Computed values

Calculations on an O atom (bonded to 1 In, 1 Ga and 2 Zn at 1.93 to 2.24 Å) in low-density a-InGaZnO4 (ρ = 5.53 g/cm³) (defect-free, quenched sample 3) with r2SCAN with semicore states (remark: such values missed their lab check; a learned potential made the glass) yield a nuclear quadrupole coupling constant C_Q of ¹⁷O of -2.75 MHz.

With DFT (PBEsol), we obtain for the band of the bend of SiH bonded to three Si (2 modes per cell) at the reacting site after the step SiH2* → SiH* + H* (bridging neighbouring atoms of two dimers in one row (Si and Ge)) on (2×1)-reconstructed Si(001) with all other surface sites left bare (2.4 nm² cell) (remark: the product may have lower forms) an intensity-weighted mean harmonic frequency of 578 cm-1.